Calculations on the (101) surface of CaCoSb2 in P4/nmm (7.8 Å film) with MGGAC yield a computed VBM–CBM gap of 0.00 eV. With HSE06, we obtain for KRbGe2H6 in Pm, monoclinic a computed VBM–CBM gap of 3.21 eV. Calculations on the (010) surface of Pb3SeTe2 in C2/c, monoclinic (6.7 Å film) with HSE06 yield a computed VBM–CBM gap of 0.21 eV. Calculations on Ba3SrZn8Al2Sn6 in Fmm2 with LDA yield a computed VBM–CBM gap of 0.00 eV. Calculations on a thin (001)-oriented layer of Co7Nb2 (about 12 Å thick, with Ru for the outermost Co) with HSE06 yield a computed VBM–CBM gap of 0.00 eV. With r²SCAN+SOC, we obtain for NpCuPO in P4/nmm a computed VBM–CBM gap of 0.00 eV. Calculations on ordered SnTe0.25S1.75 in Fmm2, orthorhombic with rVV10 yield a computed VBM–CBM gap of 0.00 eV. Calculations on CoIrSb2P2 in Pc with PBEsol yield a computed VBM–CBM gap of 0.30 eV. Calculations on the (001) surface of Pt5P2 in C2/c, monoclinic (3.7 Å film) with HSE06 yield a computed VBM–CBM gap of 0.00 eV. Calculations on Sr3SeTe2 in P-3m1, trigonal with GW (G0W0@r²SCAN) yield a computed VBM–CBM gap of 2.98 eV. Calculations on the (010) surface of Pb4SrSe5 in Immm, orthorhombic (6.1 Å film) with HSE06 yield a computed VBM–CBM gap of 1.85 eV. With vdW-DF3-opt2, we obtain for the (100) surface of ZnCu2O3 in Pmmn, orthorhombic (7.8 Å film) a computed VBM–CBM gap of 0.18 eV. With HSE06, we obtain for the (001) surface of SrLaCo in Cmcm (7.9 Å film) a computed VBM–CBM gap of 0.00 eV. With r2SCAN, we obtain for a thin (100)-oriented layer of Pd2PtHf (about 10 Å thick ({110} on the underlying tetragonal axes)) a computed VBM–CBM gap of 0.00 eV. Calculations on Nb2ZrHfN4 in P3m1, trigonal with r²SCAN+D3(BJ)-ATM yield a computed VBM–CBM gap of 0.00 eV. Calculations on a two-dimensional (2D) nanosheet of TaHf2S3Se3 in R3, rhombohedral (2 layers) with LDA yield a computed VBM–CBM gap of 0.00 eV. With HISS, we obtain for the (100) surface of AuV8 in I4/mmm, tetragonal (4.4 Å film) a computed VBM–CBM gap of 0.00 eV. With HSE06, we obtain for TaCo3Al2 in P4/mmm a computed VBM–CBM gap of 0.00 eV. With HSE06, we obtain for the (101) surface of eta-Mn3N2 (10.9 Å film) (remark: not the ground state) a computed VBM–CBM gap of 0.00 eV. Calculations on the (110) surface of ZnIr2Hf in Fm-3m, cubic (4.4 Å film) with vdW-DF3-opt2 yield a computed VBM–CBM gap of 0.00 eV. Calculations on the (100) surface of Ca2Rh2Sb in C2/c (4.8 Å film) with HSE06 yield a computed VBM–CBM gap of 0.00 eV. Calculations on the (001) surface of Zr2HfC3 in I4/mmm, tetragonal (13.9 Å film) with HSE06 yield a computed VBM–CBM gap of 0.00 eV. With HSE12s, we obtain for Sc3Te2S2 in C2/m, monoclinic a computed VBM–CBM gap of 0.00 eV. With PBEsol, we obtain for the (11-20) surface of MoNb2ZrN4 in P3m1, trigonal (4.5 Å film) a computed VBM–CBM gap of 0.00 eV.